Te2Se in P63mc by vdW-DF-cx → formation energy from the elements 0.01 eV/atom
Bi4GeTe7 in P-3m1 by r2SCAN+rVV10 → formation energy from the elements -0.23 eV/atom; vs experiment: formation enthalpy = -191 kJ/mol, or -0.165 eV/atom
Ni<sub>3</sub>Zr<sub>7</sub> in P6<sub>3</sub>mc, no. 186 by r²SCAN → formation energy from the elements -0.26 eV/atom
MnSbZn in P2<sub>1</sub>/m, no. 11 by r²SCAN → formation energy from the elements -0.13 eV/atom
Ta<sub>3</sub>W<sub>2</sub> in I4/mmm, no. 139 by r²SCAN → formation energy from the elements -0.09 eV/atom
CoK<sub>2</sub>Pt<sub>2</sub>S<sub>4</sub> in Fmmm, no. 69 by HSE06 → formation energy from the elements -0.87 eV/atom
NiRuSc in Imma, no. 74 by r²SCAN → formation energy from the elements -0.45 eV/atom
Ti3Se4 in Cmmm, no spin by r²SCAN → formation energy from the elements -1.25 eV/atom
ordered Ba<sub>0.5</sub>Sr<sub>0.5</sub>O in R-3m, no. 166 by r2SCAN+rVV10 → formation energy from the elements -2.92 eV/atom
scheelite-type GeHfO<sub>4</sub> by r²SCAN → formation energy from the elements -2.83 eV/atom
half-Heusler PbPtZr by r²SCAN → formation energy from the elements -0.89 eV/atom
Ag<sub>6</sub>CrF<sub>12</sub> in R-3, no. 148 by r²SCAN → formation energy from the elements -1.69 eV/atom